Task: estimate the TASK on r2SCAN geometries result for GaN (P63mc) with Ge on 2.78% of the N sites (1.2×10²¹ cm⁻³) (periodic array of neutral dopants, at the undoped r2SCAN lattice, no spin-orbit coupling) (remark: not checked against measurements; the valence band edge is ill-defined).
Answer: calculated mean energy of the majority-spin Ge p level in the gap (above the valence band edge) 0.75 eV, calculated bottom of the majority-spin Ge p level in the gap (above the valence band edge) 0.31 eV, calculated top of the majority-spin Ge p level in the gap (above the valence band edge) 1.13 eV, electron occupancy of the spin-up (majority) Ge p level in the gap 100 % and share on Ge of the majority-spin Ge p level in the gap 30 %